Simulation summary

Mg3Re2B10 (Cmmm) was studied in PBE, where its ΔHf equals -0.16 eV/atom.
PbGaTaO₆ (P312) was studied in r²SCAN+rVV10, where its ΔHf equals -2.11 eV/atom.
LiLaSnP₂ (Cmc2₁) was studied in r2SCAN, where its ΔHf equals -0.90 eV/atom.
Cs₂CrI₄ (Cmce) was studied in r²SCAN+rVV10, where its ΔHf equals -1.29 eV/atom.
Within r²SCAN+rVV10, NaCo₂InS₄ (P3̄m1) is found to have a ΔHf of -0.76 eV/atom.
SrCdSiS₄ (I4̄) was studied in r2SCAN, where its ΔHf equals -1.29 eV/atom.
Within r²SCAN+U, Co₂O(PO₄) (I4₁/amd) is found to have a ΔHf of -1.80 eV/atom.
Within r²SCAN+U, Mn₃Ti₃O₈ (C2/m) is found to have a ΔHf of -2.72 eV/atom.